| Formula | Symmetry | Functional | Onset of direct absorption at 1 per μm [eV] | Calculated onset above band gap [eV] | Onset of direct absorption at 10 per μm [eV] | Direct absorption at 589 nm [per μm] | Efficiency of an ideal solar cell 0.5 μm thick by direct absorption [%] |
|---|---|---|---|---|---|---|---|
| BiGdO3 | R-3 | r²SCAN shifted to the HSE06 gap | 4.06 | 0.17 | 4.75 | 0.00 | 0.0 |